Computed values

## configuration 043125 of the defect formed by adding 2 O and 2 H to α-quartz SiO$_{2}$
PBEsol results
energy from the start: 0.64 eV

## lanthanum gadolinium oxide (La$_{3}$GdO$_{6}$) in Pm, no. 6
r2SCAN meta-GGA results
largest atomic moment: 6.85 μB
magnetisation: 0.00 T
lead of parallel spins over the best other order: -1 meV per magnetic atom